Simulation summary

Crystal, Case, Functional, Remark, Initial-state part of the Y 3d shift (relative to Y on Sn's site at charge +1) [eV]
α-OSn, "nearest-neighbor Y_Sn–Y_Sn pair, charge 0, atom: Y with 5 O at 2.10 to 2.26 Å, part of the defect", r²SCAN ΔSCF, "such values missed their lab check, which had only other elements", -1.32